Compound  Space group  Case  Functional  Frequency below which phonons contribute 50% of κ_L in 100 nm grains [cm⁻¹]  Frequency below which phonons contribute 90% of κ_L in 100 nm grains [cm⁻¹]
triclinic Ga2CrS4  #2  300 K  r²SCAN+rVV10  84  134
orthorhombic Si2Te  #63  300 K  r²SCAN+rVV10  82  221